Simulation summary

CrB-type MnB, (001)-oriented surface, 17.6 Å slab / DFT-LDA / net magnetization 0.98 Bohr magnetons per atom
MgLiCl₂Br (P2₁/m), (010)-oriented surface, 11.3 Å slab / rVV10 / CBM depth below vacuum 2.67 eV
ZrF₄ (I4₁/amd), Bi replacing Zr, 1 in every 8 substituted / r2SCAN meta-GGA / calculated largest energy gap near the Fermi level 4.663 eV / calculated occupied-unoccupied gap 0.542 eV
AgCsTeCl₆ (P312) / HSE06 hybrid DFT (remark: doubtful) / orientationally averaged effective hole mass (harmonic average) 7.315 m_e
PtSc₆Se₂ (P6̄2m) / DFT-LDA / average volume per atom 18.9 Å^3/atom
SnPd₂Ti, (100) slab, thickness ≈ 8 Å, indexed as {110} in the underlying tetragonal cell / GGA-PBEsol / WF 4.49 eV
CrPd14Ga (P4/mmm), neutral Pd vacancy (site 2 of 5), 32-atom cell / r2SCAN+rVV10 (remark: doubtful) / total spin magnetic moment of the cell 4.891 μB
GaFe₅P (P4/mmm), neutral Ga-on-P antisite defect, 28-atom supercell / r2SCAN meta-GGA / density of states N(E) averaged over approximately E_F ± 0.4 eV 0.545 states/eV per atom / spin polarisation of the electronic states near the Fermi level -27.45 % / total spin magnetic moment of the cell 45.92 μB / maximum local spin moment 2.555 μB